We ran ωB97M-V//r2SCAN+rVV10 on the etch step (*Si)GeHF2 → *SiH + GeF2(g) (GeF2 leaving) on Si(111) with every top Si atom bearing a single H (simulation cell with a 1.15 nm² cross-section parallel to the surface) (remark: not checked against measurements) and found that its reaction energy (to the adsorbed products, before desorption) is 0.30 eV.
When the reaction MoCp2* + O* → Mo(cyclo[CCHCHCHCH])(Cp)* + OH* on Mo(111) is calculated with r2SCAN+rVV10//rev-vdW-DF2 (remark: this method puts whole depositions too far uphill), the reaction energy (each species adsorbed separately) is 0.41 eV.